transition-state theory on PBEsol gives a single W adatom on Ir(110) (remark: the same calculation in r2SCAN+rVV10 missed its lab check on barriers; the prefactor is assumed, and may be tenfold off) a Γ_ex per path for adatom exchange with a surface atom at 25 °C of 0.0011 s⁻¹, a Γ_ex per path for adatom exchange with a surface atom at 100 °C of 1.2 s⁻¹, a Γ_ex per path for adatom exchange with a surface atom at 250 °C of 3500 s⁻¹ and a Γ_ex per path for adatom exchange with a surface atom at 400 °C of 290000 s⁻¹.